Calculated properties

transition-state theory on ωB97M-V//r2SCAN+rVV10 run on amorphous HfO₂ with 6.7 OH per 100 Å² of surface, reaction O-H* + Hf(NMe2)4 → O-Hf(NMe2)3* + HNMe2 (Hf(NMe2)4 = tetrakis(dimethylamido)hafnium) at a full inhibitor layer of (dimethylamino)dimethyl(3,3,3-trifluoropropyl)silane (bound by SiMe2(C2H4CF3)(NMe2) + H* → SiC5H10F3* + C2H7N; 1.7 per nm²), cell footprint 1.19 nm², gas pressure set to 10 Pa (remark: not checked against measurements; a surface atom is drawn up, over an unknown barrier; from a constrained structure, not a true saddle; one patch of a glass that a learned potential made; the top may be a constrained point on the way into the layer; with estimated vibrations) finished: log10 of the net turnover frequency in s⁻¹ at 150 °C, neglecting competing reactions = -9.3, log10 of the net turnover frequency in s⁻¹ at 250 °C, neglecting competing reactions = -8.6, log10 of the net turnover frequency in s⁻¹ at 350 °C, neglecting competing reactions = -8.2